Calculated properties

With optB88-vdW//r2SCAN+rVV10, we obtain for (cyclopentadienyl)tris(dimethylamido)hafnium adsorbed on a full inhibitor layer of bis(dimethylamino)dimethylsilane (bound by SiMe2(NMe2)2 → SiC4H12N* + C2H6N*; 1.3 per nm²) on bare W(110) slab (lateral cell area: 1.48 nm²) (remark: not checked against measurements) a molecular adsorption energy (negative if bound) of -0.90 eV.